DFT results

* amorphous In-Ga-Zn oxide (In:Ga:Zn = 3:2:1), O atom (bonded to 1 In and 2 Ga; 2.62 Å from the defect) at an O vacancy with one H 2.9 Å away (charge -1; as H on metal; the missing O was bonded to 1 In, 1 Ga and 2 Zn; the metals nearest to the vacant site are Ga at 1.7 Å, In at 1.9 Å, Zn at 2.2 Å, Zn at 2.3 Å and In at 3.6 Å): LAK on r2SCAN geometries (remark: such values missed their lab check; a learned potential made the glass; it may ionize in a larger cell; metals trap two of the electrons, and in HSE06 such forms are almost never as stable as charge +1; the sign means little, as η is near 1) oxygen-17 quadrupolar coupling C_Q -4.16 MHz
* a-InZnO (In:Zn = 1:2), O atom (bonded to 2 In and 2 Zn; 3.63 Å from the defect) at an O vacancy (charge +2; the missing O was bonded to 1 In and 3 Zn; nearest metals Zn at 1.9 Å, Zn at 2.3 Å, In at 2.3 Å, Zn at 2.6 Å and Zn at 2.9 Å): LAK on r2SCAN geometries (remark: such values missed their lab check; a learned potential made the glass; the sign means little, as η is near 1) oxygen-17 quadrupolar coupling C_Q -0.47 MHz
* amorphous In-Ga-Zn oxide (In:Ga:Zn = 2:3:1), O atom (bonded to 1 In, 2 Ga and 1 Zn; 3.69 Å from the defect) at an O vacancy holding two H (charge +2; as one H on metal and a hydroxyl; the missing O was bonded to 2 In and 1 Ga; nearest metals Ga at 1.8 Å, In at 2.1 Å, In at 2.5 Å, Ga at 2.9 Å and Zn at 3.1 Å): LAK on r2SCAN geometries (remark: such values missed their lab check; a learned potential made the glass) oxygen-17 quadrupolar coupling C_Q -1.32 MHz
* amorphous Ga-Zn oxide (Ga:Zn = 2:1), O atom (bonded to 2 Ga and 1 Zn; 3.01 Å from the defect) at an O vacancy (charge +2; the missing O was bonded to 2 Ga and 1 Zn; nearest metals Zn at 1.9 Å, Ga at 1.9 Å, Ga at 3.0 Å, Zn at 3.3 Å and Ga at 3.5 Å): HSE06 on r2SCAN geometries (remark: such values missed their lab check; a learned potential made the glass) oxygen-17 quadrupolar coupling C_Q 3.68 MHz
* amorphous oxide with a metal composition of In:Ga:Zn = 1:4:1, O atom (bonded to 1 In and 2 Ga; 2.91 Å from the defect) at an O vacancy holding one H (charge -1; as H on metal; the missing O was bonded to 1 In, 2 Ga and 1 Zn; nearest metals Zn at 2.1 Å, In at 2.2 Å, Ga at 2.2 Å, Ga at 2.8 Å and Zn at 3.1 Å): HSE06 on r2SCAN geometries (remark: such values missed their lab check; a learned potential made the glass; it may ionize in a larger cell; metals trap two of the electrons, and in HSE06 such forms are almost never as stable as charge +1) oxygen-17 quadrupolar coupling C_Q 6.34 MHz
* a-InZnO (In:Zn = 5:1), O atom (bonded to 4 In; 3.45 Å from the defect) at interstitial H (charge -1; as a hydroxyl; nearest metals Zn at 2.5 Å, In at 2.6 Å, In at 2.6 Å, In at 2.7 Å and In at 3.1 Å): LAK on r2SCAN geometries (remark: such values missed their lab check; a learned potential made the glass; it may ionize in a larger cell; metals trap two of the electrons, and in HSE06 such forms are almost never as stable as charge +1; includes a lasting rearrangement of the glass) oxygen-17 quadrupolar coupling C_Q 2.22 MHz
* a-GaZnO (Ga:Zn = 1:2), O atom (bonded to 4 Zn; 1.95 Å from the defect) at an O vacancy (charge +2; the missing O was bonded to 1 Ga and 2 Zn; nearest metals Zn at 2.1 Å, Zn at 2.1 Å, Ga at 2.5 Å, Zn at 2.9 Å and Zn at 3.3 Å): HSE06 on r2SCAN geometries (remark: such values missed their lab check; a learned potential made the glass; includes a lasting rearrangement of the glass) oxygen-17 quadrupolar coupling C_Q -2.04 MHz
* a-InGaO (In:Ga = 1:2), O atom (bonded to 2 In and 2 Ga; 3.93 Å from the defect) at an O vacancy (charge +2; the missing O was bonded to 1 In and 2 Ga; nearest metals Ga at 2.1 Å, Ga at 2.4 Å, Ga at 2.8 Å, In at 3.2 Å and Ga at 3.4 Å): HSE06 on r2SCAN geometries (remark: such values missed their lab check; a learned potential made the glass; includes a lasting rearrangement of the glass) oxygen-17 quadrupolar coupling C_Q -1.81 MHz